{"compound": "(10-10) hexagonal La₃Rh₂In₃ surface", "space_group": "#189", "system": "13.2 Å film", "method": "DFT (r2SCAN)", "work function [eV]": 2.5}
{"compound": "(10-11) rhombohedral Pt₃Ag₂ surface", "space_group": "#166", "system": "9.6 Å film", "method": "r2SCAN+SOC", "work function [eV]": 5.0}